Formula, Symmetry, Case, observed, Functional, Remark, Result
orthorhombic CaGe, "Cmcm, #63", "(001) slab, 15.7 Å film", -, PBE, -, average DOS within approximately ±0.2 eV of the Fermi level 0.230 states/eV per atom
Y2ScAlN4, P2/m, "neutral Al-on-Y antisite (site 2 of 2), 32-atom cell, from the pure elements", -, MACE-MPA-0 (machine-learned potential), -, E_f 1.39 eV
InAlSb2, P3m1, "(11-20) surface, 8.9 Å film", -, PET-OMat-S (machine-learned potential), -, surface formation energy 0.37 J/m2
rhombohedral Al2PAs, "R3m, #160", -, -, r2SCAN, doubtful: it includes the strain energy of another functional's geometry, enthalpy of formation -0.68 eV atom⁻¹
hexagonal NbC, "P63/mmc, #194", "(10-10) slab, 16.2 Å film", NbC (Fm-3m): work function 3.8 eV, r2SCAN, -, work function φ 3.53 eV
monoclinic Ti2HfSi3C6, "Cm, #8", -, -, PBE, -, V/N 12.4 Å³/atom
Ga3As2P, I-4m2, "(100) surface, 4.0 Å film", -, PBE, -, theoretical smallest direct gap 1.507 eV
WZ GaAs, -, "point defect Zn_Ga, 1 in 24", -, PBE, doubtful, substitution energy E_sub 0.58 eV
BaHfCCl, R3m, "(11-20) surface, 7.1 Å film", -, PBE, -, avg. NN distance r_NN 2.378 Å; film thickness t from the outermost nuclear positions 9.236 Å; smallest interatomic separation 2.076 Å
rhombohedral InScY2N4, "R3m, #160", "neutral point defect Sc_In, 32-atom cell, from the pure elements", -, PBEsol, -, E_f -4.09 eV
rhombohedral SnGe, "R-3m, #166", "neutral point defect Vac_Ge, 28-atom cell", -, PBE, -, mean outward displacement of first-shell atoms from the defect site -0.470 Å; greatest distance moved by any host atom 0.675 Å
InSe, -, ultrathin sheet, -, r2SCAN, -, E_vac − E_VBM 6.21 eV